SG4 gives Al$_{5}$ZnSc$_{6}$ (Cmmm, no. 65) (remark: doubtful: it includes the strain energy of another functional's geometry) an energy of formation of -0.45 eV/atom.

SevenNet-0 (machine-learned potential) predicts that Mg4La6BC (C2/m) has an energy of formation of -0.06 eV/atom.